crystal; symmetry; functional; result
LiCa2BiSe4; P2/m; r²SCAN+rVV10; "density of states effective mass for electrons 0.43 m₀; conduction-band effective DOS at 300 K 7.1e+18 cm^-3; energy of the next conduction band above the lowest one 0.62 eV; hole eff. mass 0.90 m₀; density of states effective mass of holes 2.5 m₀; valence-band effective DOS at 300 K 9.7e+19 cm^-3"
PdSe6Br2; P-1; hybrid DFT (HSE06); computed VBM–CBM gap 1.62 eV